First-principles data

Compound  Symmetry  Method  V/N [A^3/atom]
CsTlCaSi4O10  P-1  r2SCAN+rVV10  15.8
rhombohedral Ca₄P₂I  R-3m, #166  r2SCAN+rVV10  31.9